Simulation summary

the (211) Pb2ZrTiO6 surface (space group P4mm, no. 99) was studied in r2SCAN, where its surface energy γ equals 0.96 J m-2.
Within r²SCAN+U, CrWO4 (space group Cmmm, no. 65) is found to have a largest atomic magnetic moment of 2.47 Bohr magnetons, a μ_0M_s of 0.73 T and a magnetic energy difference ΔE = E_other − E_FM (lowest-energy other order) of 3 meV per magnetic atom.